PBEsol+D3 predicts that Ga₂AlPAs₂(112̄0) (P3m1, #156) (7.9 Å slab) has an electron affinity χ of 4.11 eV.

In the lab, Si0.5Ge0.5 (alloy, amorphous) shows an optical gap of 1.43 eV (film, hydrogenated a-Si,Ge:H, about 50 at.% Ge, magnetron sputtered, Tauc plot). PW91 gives zinc-blende Si₀.₅Ge₀.₅(110) (F4̄3m, #216) (6.0 Å slab, dangling bonds saturated with H) a calculated Eg of 1.65 eV.